## V2FePt6 [P-62m]
PBEsol results
remark: not the ground state
bulk modulus: 263 GPa